DFT results

Formula	Space group	Case	Method	Remark	Result
ZrS2	Pca21	+1.5% uniaxial strain along [100]	r2SCAN	-	electron effective mass m* 0.79 m_e
monoclinic ordered Ga₀.₇₅Al₀.₂₅P₀.₂₅As₀.₇₅	Pm	-	MS2	doubtful: it includes the strain energy of another functional's geometry	E_form -0.44 eV atom⁻¹
monoclinic Mg₅Se₆Zn	C2/m	-	PBEsol	doubtful	hole eff. mass (directional harmonic avg.) 0.562 m_e
trigonal ordered InP₀.₅As₀.₅	P3m1	+3% biaxial strain parallel to (0001)	TPSS	doubtful: the gap is so narrow that the bands may be crossed or inverted	calculated E_g 0.08 eV